gas-phase ligand-exchange intermediate (reactants ReF6 + AlCl3, products ReClF5 + AlCl2F), 2S+1 = 2, both reacting bonds (old and new) present by ωB97X-D3(BJ) => Al–F distance (bond formed in the reaction) 1.77 Å, Mayer bond order for the aluminum–fluorine bond established in the course of the reaction 0.66